{"formula": "orthorhombic NaLiBeF4", "sg": "Pnma, orthorhombic", "xc": "DFT (r2SCAN)", "highest phonon frequency [cm-1]": 977, "highest longitudinal phonon frequency at gamma [cm-1]": 977, "mean phonon frequency [cm-1]": 355, "Debye temperature of the mean phonon frequency [K]": 682, "widest phonon gap [cm-1]": 178, "zero point energy [meV/atom]": 66.1}
{"formula": "tetragonal Cs4K2CuSi2O8", "sg": "P4_2/mnm, tetragonal", "xc": "DFT (r2SCAN)", "highest phonon frequency [cm-1]": 952, "mean phonon frequency [cm-1]": 306, "Debye temperature of the mean phonon frequency [K]": 587, "widest phonon gap [cm-1]": 209, "zero point energy [meV/atom]": 56.9, "isochoric specific heat at 298 K [J/(g K)]": 0.395}
{"formula": "tetragonal BeGeSb2", "sg": "I-42d, tetragonal", "xc": "r2SCAN+rVV10", "remark": "may be too low, without LO-TO splitting", "highest phonon frequency [cm-1]": 507}
{"formula": "LaSc3(BO3)4", "sg": "C2/c", "xc": "DFT (r2SCAN)", "highest phonon frequency [cm-1]": 1426, "highest longitudinal phonon frequency at gamma [cm-1]": 1426, "mean phonon frequency [cm-1]": 521, "Debye temperature of the mean phonon frequency [K]": 999, "widest phonon gap [cm-1]": 209, "zero point energy [meV/atom]": 96.8}
{"formula": "monoclinic PdSO4", "sg": "C2/c, monoclinic", "xc": "DFT (r2SCAN)", "highest phonon frequency [cm-1]": 1160, "highest longitudinal phonon frequency at gamma [cm-1]": 1154, "mean phonon frequency [cm-1]": 493, "Debye temperature of the mean phonon frequency [K]": 946, "widest phonon gap [cm-1]": 263, "zero point energy [meV/atom]": 91.7}
{"formula": "cubic Ni7Zn6Ge2", "sg": "Fd-3m, cubic", "xc": "DFT (r2SCAN)", "highest phonon frequency [cm-1]": 276, "mean phonon frequency [cm-1]": 173, "Debye temperature of the mean phonon frequency [K]": 332, "widest phonon gap [cm-1]": 0, "zero point energy [meV/atom]": 32.2, "isochoric specific heat at 298 K [J/(g K)]": 0.370}
{"formula": "monoclinic Ba2Ho(BO3)2Cl", "sg": "P2_1/m, monoclinic", "xc": "DFT (r2SCAN)", "highest phonon frequency [cm-1]": 1423, "highest longitudinal phonon frequency at gamma [cm-1]": 1400, "mean phonon frequency [cm-1]": 420, "Debye temperature of the mean phonon frequency [K]": 806, "widest phonon gap [cm-1]": 212, "zero point energy [meV/atom]": 78.2}
{"formula": "monoclinic KCN7", "sg": "P2_1/c, monoclinic", "xc": "DFT (r2SCAN)", "highest phonon frequency [cm-1]": 2276, "highest longitudinal phonon frequency at gamma [cm-1]": 2276, "mean phonon frequency [cm-1]": 642, "Debye temperature of the mean phonon frequency [K]": 1232, "widest phonon gap [cm-1]": 720, "zero point energy [meV/atom]": 119.4}
{"formula": "monoclinic LiCSO3F3", "sg": "P2_1/c, monoclinic", "xc": "r2SCAN+rVV10", "highest phonon frequency [cm-1]": 1363, "highest longitudinal phonon frequency at gamma [cm-1]": 1363, "mean phonon frequency [cm-1]": 520, "Debye temperature of the mean phonon frequency [K]": 998, "widest phonon gap [cm-1]": 258, "zero point energy [meV/atom]": 96.8}
{"formula": "CsCl-type CsBr", "sg": "Pm-3m, cubic", "xc": "r2SCAN+rVV10", "highest phonon frequency [cm-1]": 116, "highest longitudinal phonon frequency at gamma [cm-1]": 116, "mean phonon frequency [cm-1]": 66, "Debye temperature of the mean phonon frequency [K]": 126, "widest phonon gap [cm-1]": 0, "zero point energy [meV/atom]": 12.3, "observed": "zone-centre LO phonon 112 cm⁻¹ (infrared reflectivity oscillator fit), Debye temperature 123 K (CsCl structure, 298 K, from Debye-Waller factors, X-ray/neutron diffraction or Mossbauer)"}
{"formula": "tetragonal Mn5SiB2", "sg": "I4/mcm, tetragonal", "xc": "DFT (r2SCAN)", "highest phonon frequency [cm-1]": 632, "mean phonon frequency [cm-1]": 334, "Debye temperature of the mean phonon frequency [K]": 641, "widest phonon gap [cm-1]": 45, "zero point energy [meV/atom]": 62.1, "isochoric specific heat at 298 K [J/(g K)]": 0.489}
{"formula": "ethanol (C2H6O)", "sg": "Pc, monoclinic", "xc": "r2SCAN+rVV10", "highest phonon frequency [cm-1]": 3333, "highest longitudinal phonon frequency at gamma [cm-1]": 3333, "mean phonon frequency [cm-1]": 1329, "Debye temperature of the mean phonon frequency [K]": 2550, "widest phonon gap [cm-1]": 1460, "zero point energy [meV/atom]": 247.2}
{"formula": "monoclinic Sr5MnS6", "sg": "C2/m, monoclinic", "xc": "r2SCAN+rVV10", "highest phonon frequency [cm-1]": 300, "highest longitudinal phonon frequency at gamma [cm-1]": 300, "mean phonon frequency [cm-1]": 160, "Debye temperature of the mean phonon frequency [K]": 307, "widest phonon gap [cm-1]": 17, "zero point energy [meV/atom]": 29.8}
{"formula": "AgNi2TeO6", "sg": "P1", "xc": "r2SCAN+U", "remark": "may be too low, without LO-TO splitting", "highest phonon frequency [cm-1]": 682}
{"formula": "scheelite-type RbReO4", "xc": "DFT (r2SCAN)", "highest phonon frequency [cm-1]": 1001, "mean phonon frequency [cm-1]": 347, "Debye temperature of the mean phonon frequency [K]": 665, "widest phonon gap [cm-1]": 548, "zero point energy [meV/atom]": 64.5, "isochoric specific heat at 298 K [J/(g K)]": 0.341}
{"formula": "cubic BaZn", "sg": "Pm-3m, cubic", "xc": "DFT (r2SCAN)", "highest phonon frequency [cm-1]": 100, "mean phonon frequency [cm-1]": 69, "Debye temperature of the mean phonon frequency [K]": 132, "widest phonon gap [cm-1]": 0, "zero point energy [meV/atom]": 12.8, "isochoric specific heat at 298 K [J/(g K)]": 0.244}